Calculated properties

tetragonal Ti-Ag-Cu-Al compound TiAgCuAl9 (P4mm, no. 99), neutral Al-site vacancy (V_Al) (next to 2 Ag, 8 Al and 2 Cu), pure-element reservoirs, 24-atom supercell by PET-OMat-S (machine-learned potential) -> E_form 0.20 eV
monoclinic SnZnSeTe (Cm, no. 8), neutral Zn-site vacancy (V_Zn), pure-element reservoirs, 36-atom supercell by vdW-DF3-opt2 (remark: doubtful: it includes the strain energy of another functional's geometry) -> E_form 1.15 eV
monoclinic Si (P21/m, no. 11), neutral vacancy (V_Si) (site 3 of 9), pure-element reservoirs, 36-atom supercell by optPBE-vdW (remark: doubtful: it includes the strain energy of another functional's geometry) -> E_form 2.88 eV
monoclinic ordered HfSe1.5Te0.5 (P2/m, no. 10), neutral Li interstitial (Li_i), pure-element reservoirs, 24-atom supercell by TM (remark: doubtful: it includes the strain energy of another functional's geometry) -> E_form -1.49 eV
tetragonal Rb2GeCl4Br2 (I4/mmm, no. 139), neutral Ge-site vacancy (V_Ge), pure-element reservoirs, 36-atom supercell by r2SCAN -> E_form 6.85 eV
Ti2MnFeRh2Al2 (P-4m2), neutral Mn-on-Ti antisite, 32-atom cell, from the pure elements by HSE06 (remark: doubtful: it includes the strain energy of another functional's geometry) -> E_form 0.93 eV
orthorhombic barium copper selenide BaCu4Se3 (Cmcm, no. 63), neutral Ba-site vacancy (V_Ba), pure-element reservoirs, 32-atom supercell by r2SCAN -> E_form 4.79 eV
monoclinic PbC2N2S2 (C2/c, no. 15), neutral N-on-C antisite defect (N_C), pure-element reservoirs, 28-atom supercell by PBEsol -> E_form 1.45 eV
triclinic NiAsO2 (P1, no. 1), neutral O-site vacancy (V_O) (site 2 of 4), pure-element reservoirs, 32-atom supercell by HSE06 (remark: not the ground state; doubtful: the cell isn't fully relaxed) -> E_form 2.39 eV
tetragonal calcium tin phosphide Ca4SnP (P4/mmm, no. 123), neutral Sn-site vacancy (V_Sn), pure-element reservoirs, 24-atom supercell by PET-OMAD-S (machine-learned potential) -> E_form 2.81 eV
TaWMoP3 (Pmm2), neutral Ta vacancy (site 2 of 2), 48-atom cell, from the pure elements by optB88-vdW (remark: doubtful: it includes the strain energy of another functional's geometry) -> E_form 2.72 eV
monoclinic ordered Mg0.5Cd0.5Se0.75Te0.25 (Cm, no. 8), neutral Cd-site vacancy (V_Cd) (next to 2 Se and 2 Te), pure-element reservoirs, 32-atom supercell by rVV10 (remark: doubtful: it includes the strain energy of another functional's geometry) -> E_form 2.43 eV
Ca3Ni4Sn4 (I-43m), neutral Ni vacancy, 33-atom cell, from the pure elements by PET-OMat-S (machine-learned potential) -> E_form 0.75 eV
monoclinic ordered CdS0.625Te0.375 (Cm, no. 8), neutral S-site vacancy (V_S) (site 2 of 5), pure-element reservoirs, 32-atom supercell by r2SCAN+D4+SOC (remark: doubtful: it includes the strain energy of another functional's geometry) -> E_form 3.28 eV
tetragonal ytterbium cadmium sulfide Yb2CdS4 (I41/amd, no. 141), neutral S-site vacancy (V_S), pure-element reservoirs, 28-atom supercell by rev-vdW-DF2 (remark: doubtful: it includes the strain energy of another functional's geometry) -> E_form 5.34 eV
orthorhombic Ca-Cu-In compound Ca5Cu2In (Fmmm, no. 69), neutral In-on-Ca antisite defect (In_Ca) (14-fold site), pure-element reservoirs, 32-atom supercell by PBEsol -> E_form -0.33 eV
rhombohedral hafnium zirconium titanium nitride Hf3Zr3TiN8 (R-3m, no. 166), neutral Zr-on-Hf antisite defect (Zr_Hf), pure-element reservoirs, 30-atom supercell by MACE-MPA-0 (machine-learned potential) -> E_form 0.33 eV
rhombohedral Sc-Rh-Zn-Ga compound Sc4RhZnGa2 (R-3m, no. 166), neutral Ga-on-Zn antisite defect (Ga_Zn), pure-element reservoirs, 32-atom supercell by PBEsol -> E_form -0.37 eV
orthorhombic CuAlSeTe (I212121, no. 24), neutral Te-site vacancy (V_Te), pure-element reservoirs, 32-atom supercell by HSE06 (remark: doubtful: it includes the strain energy of another functional's geometry) -> E_form 2.97 eV
tetragonal La-Hf-Rh compound LaHfRh2 (P4/mmm, no. 123), neutral Hf-site vacancy (V_Hf), pure-element reservoirs, 32-atom supercell by PBEsol -> E_form 3.78 eV
monoclinic Li2Cu2TeO6 (C2/m, no. 12), neutral Cu-site vacancy (V_Cu), pure-element reservoirs, 33-atom supercell by r2SCAN -> E_form 2.40 eV
tetragonal TaVMn2Ir2Al2 (P-4m2, no. 115), neutral Al-on-Mn antisite defect (Al_Mn), pure-element reservoirs, 32-atom supercell by HSE06 (remark: doubtful: it includes the strain energy of another functional's geometry) -> E_form 0.63 eV
PbSn3S4 (Pm), neutral Sn vacancy (site 1 of 3), 32-atom cell, from the pure elements by PET-OMAD-S (machine-learned potential) (remark: doubtful: it includes the strain energy of another functional's geometry) -> E_form 1.74 eV
tetragonal scandium bismuth antimonide Sc4BiSb2 (I-42d, no. 122), neutral Sb-site vacancy (V_Sb), pure-element reservoirs, 28-atom supercell by HSE06 (remark: doubtful: it includes the strain energy of another functional's geometry) -> E_form 3.91 eV